DFT results

- ordered AlSb$_{0.75}$As$_{0.25}$ (P-43m), P on the Al site, ordered alloy: HSE06 minimum P–As interatomic distance in charge state +2 2.44 Å, Δr(P) from the lattice site, q = +2 0.02 Å, minimum P–Sb interatomic distance in charge state +1 2.59 Å, Δr(P) from the lattice site, q = +1 0.07 Å, minimum P–Sb interatomic distance in charge state 0 2.57 Å, Δr(P) from the lattice site, q = 0 0.20 Å